r2SCAN ΔSCF on r2SCAN+rVV10 geometries gives a surface Al atom (bonded to 3 O and F; 1.7 Å below the adsorbate-free surface's top heavy atom) beside reacted InMe3 (split into C2H6In (on F) and CH3 (on Al)) on amorphous Al2O3 with 7.2 F per nm² (coverage 0.90 per nm²) (remark: its lab check passed, but had no case like this; one small patch, and a learned potential made the glass; the surface is metastable, as it has a lower form; its calibration, in a metal, may not carry over; other products may be lower) an Al 2p3/2 core-level binding energy (CLBE, from the surface's pre-adsorption vacuum level, aligned to one measured peak) of 80.54 eV.